Simulation summary

At the hybrid DFT (HSE06) level, Mg3Cu8In (Cm) shows a density of states within about 0.4 eV of the Fermi level of 0.330 states/eV per atom. At the DFT-PBEsol level, hexagonal V$_2$AlN (P6$_3$/mmc) (remark: without LO-TO splitting) shows a top optical phonon of 631 cm⁻¹.